DFT results

[r2SCAN+rVV10//rev-vdW-DF2] CH2NH* on Si-terminated Mo5Si3(110) (remark: the same calculation in rev-vdW-DF2 missed its lab check): adsorption energy (negative if bound) = -2.44 eV, formation energy (against CH4(g), NH3(g) and H2(g)) = 0.25 eV
[ωB97M-V//r2SCAN+rVV10] [AlMe2(OiPr)]2 adsorbed on α-cristobalite SiO2(101) with 4.9 single silanols per nm², coverage 0.61 per nm², intact (remark: the same calculation in r2SCAN+rVV10 missed its lab check): adsorption energy (negative if bound) = -0.97 eV
[r2SCAN+rVV10//rev-vdW-DF2] NiCp2 adsorbed on Ni-terminated δ-Ni2Si(100) (axes b < a < c) precovered with 6.4 CH3 per nm², lateral cell area: 1.57 nm² (remark: the same calculation in rev-vdW-DF2 missed its lab check on clean surfaces): adsorption energy (negative if bound) = -0.71 eV, change in adsorption energy from the clean surface (positive if weaker) = 0.89 eV
[rev-vdW-DF2] SiCl2 adsorbed on Si-terminated C54-TiSi2(111) precovered with 17.6 Si per nm², 1.36 nm² cell (remark: this method missed its lab check on clean surfaces; the surface itself rearranges; the layer rearranges into a lower form than its reference; the layer has a lower arrangement that the search missed; the search may have missed a lower arrangement of the layer): adsorption energy (negative if bound) = -2.91 eV, change in adsorption energy from the clean surface (positive if weaker) = -0.95 eV
[rev-vdW-DF2] cyclo[C(CH2)CHCHCHCH] adsorbed on Ir(211) (remark: this method missed its lab check): adsorption energy (negative if bound) = -4.04 eV, formation energy (against CH4(g) and H2(g)) = 3.79 eV
[rev-vdW-DF2] MoO2F2(ads) on Mo(321) (remark: this method missed its lab check; some starts fell apart, so it may be short-lived): adsorption energy (negative if bound) = -5.18 eV, formation energy (against Mo(s), HF(g), H2O(g) and H2(g)) = -5.61 eV
[RPBE-D3//r2SCAN+rVV10] MoO2Cl2 on Cl-terminated Si0.5Ge0.5(100)-(2×1), with one Cl per dimer atom, adsorbed as the whole molecule, 0.82 per square nanometre (remark: not checked against measurements; one random arrangement of the alloy; at best metastable, as a reacted form is lower in r2SCAN+rVV10): adsorption energy (negative if bound) = -0.31 eV
[RPBE-D3//r2SCAN+rVV10] N2O on bare TiO2 anatase (101), adsorbed as the whole molecule, 0.86 per square nanometre: adsorption energy (negative if bound) = -0.34 eV
[rev-vdW-DF2] Zn_ad on Ni(111) (remark: this method missed its lab check): adsorption energy (negative if bound) = -1.52 eV, formation energy (against Zn(s)) = -0.41 eV
[HSE06-D3//r2SCAN+rVV10] SiH2(NEt2)2 adsorbed on bare AlN(10-10), adsorbed as the whole molecule, 0.59 per square nanometre (remark: not checked against measurements; partly dissociated, with a bond stretched by over 18%): adsorption energy (negative if bound) = -4.94 eV
[ωB97M-V//r2SCAN+rVV10] SiH2(NMe2)2 adsorbed on Si(100)-(2×1), with one OH and one H on each dimer, and every OH on the same side of the row, coverage 0.85 per nm², intact (remark: not checked against measurements): adsorption energy (negative if bound) = -0.88 eV
[ωB97M-V//r2SCAN+rVV10] clean InP(110) with adsorbed Mo(CO)6, adsorbed as the whole molecule, 0.68 per square nanometre (remark: the same calculation in r2SCAN+rVV10 missed its lab check): adsorption energy (negative if bound) = -0.72 eV
[rev-vdW-DF2] cyclo[CH2CH2CH2CH2CH2CH2] adsorbed on RuSi(110) (CsCl structure) with mixed Ru/Si termination (remark: this method missed its lab check): adsorption energy (negative if bound) = -0.56 eV, formation energy (against CH4(g) and H2(g)) = 3.25 eV
[ωB97M-V//r2SCAN+rVV10] MeCHO adsorbed on amorphous Si3N4 with 4.3 NH2 and 4.3 NH per nm², adsorbed as the whole molecule, 0.86 per square nanometre (remark: not checked against measurements; one small patch, and a learned potential made the glass; the surface is metastable, as it has a lower form; at best metastable, as a reacted form is lower in r2SCAN+rVV10): adsorption energy (negative if bound) = -0.77 eV
[RPBE//rev-vdW-DF2] NH3 adsorbed on Ru(0001) precovered with 2.9 tmm per nm², 1.02 nm² cell, tmm: trimethylenemethane (remark: the same calculation in rev-vdW-DF2 missed its lab check on clean surfaces): adsorption energy (negative if bound) = 0.65 eV, change in adsorption energy from the clean surface (positive if weaker) = 1.29 eV
[RPBE-D3//r2SCAN+rVV10] ZnMe2 adsorbed on hydroxylated α-Al2O3(0001), with 15.3 bridging OH per nm², adsorbed as the whole molecule, 0.73 per square nanometre (remark: not checked against measurements): adsorption energy (negative if bound) = -0.75 eV
[vdW-DF2] TaF5 adsorbed on a bare NiSi(010) slab, Pnma convention with the shortest lattice constant along b, adsorbed as the whole molecule, 0.89 per square nanometre (remark: not checked against measurements; partly dissociated, with a bond stretched by over 18%; the thin slab distorts; counts from the monomer, though the vapour can be largely dimers; at best metastable, as a reacted form is lower in r2SCAN+rVV10): adsorption energy (negative if bound) = -0.67 eV
[r2SCAN+rVV10//rev-vdW-DF2] AlH(CH3)2 adsorbed on O-precovered (16.7 nm⁻²) Al-terminated RuAl(100), lateral cell area: 1.07 nm² (remark: the same calculation in rev-vdW-DF2 missed its lab check on clean surfaces; the surface itself rearranges; an adsorbed state may be short-lived; it may split as it lands; the layer has a lower arrangement that the search missed): adsorption energy (negative if bound) = -2.31 eV, change in adsorption energy from the clean surface (positive if weaker) = -0.07 eV
[rev-vdW-DF2//r2SCAN+rVV10] SiH2 adsorbed on the clean, buckled-dimer Ge(100)-p(2×2) surface, adsorbed as the whole molecule, 0.78 per square nanometre (remark: the same calculation in r2SCAN+rVV10 missed its lab check): adsorption energy (negative if bound) = -2.66 eV
[RPBE-D3//r2SCAN+rVV10] WF6/a-HfO2 (6.7 F nm⁻²), adsorbed as the whole molecule, 0.84 per square nanometre (remark: not checked against measurements; one small patch, and a learned potential made the glass; the surface is metastable, as it has a lower form; a bond of the surface opens): adsorption energy (negative if bound) = -0.38 eV
[ωB97M-V//r2SCAN+rVV10] HfF4 on hydroxylated monoclinic ZrO2(-111) with 4.5 bridging OH per nm², adsorbed as the whole molecule, 0.75 per square nanometre (remark: not checked against measurements; a bond of the surface opens): adsorption energy (negative if bound) = -3.87 eV
[optB88-vdW//rev-vdW-DF2] HCN–MoSi2(110) adsorption system (tetragonal substrate, molybdenum/silicon surface termination) (remark: the same calculation in rev-vdW-DF2 missed its lab check): adsorption energy (negative if bound) = -2.15 eV, formation energy (against CH4(g), NH3(g) and H2(g)) = 0.95 eV
[HSE06-D3//r2SCAN+rVV10] WF6 adsorbed on GaN(0001) with NH2 on 3/4 of the top Ga atoms and NH3 on the remaining 1/4, adsorbed as the whole molecule, 0.95 per square nanometre (remark: not checked against measurements; the gap nearly closes, so it's sensitive to the cell and method; the slab has an unscreened polarization field): adsorption energy (negative if bound) = -0.34 eV
[r2SCAN+rVV10] AlMe2(OiPr) adsorbed on TiN(111), with a full layer of NH in the places of the next N, coverage 1.08 per nm², intact (remark: not checked against measurements; an idealized termination; counts from the monomer, though the vapour can be largely dimers): adsorption energy (negative if bound) = -1.39 eV